r²SCAN+rVV10 run on CoPt4Cu5 (P-1), (100) slab, 8.5 Å film finished: density of states within about 0.2 eV of the Fermi level = 0.556 states/eV per atom, spin polarisation near the Fermi level = -21.10 %, largest spin moment on one atom = 2.263 μB
r²SCAN+D3(BJ) run on Hf5N4 (I4/m), (100) slab, 3.5 Å film finished: density of states within about 0.2 eV of the Fermi level = 0.590 states/eV per atom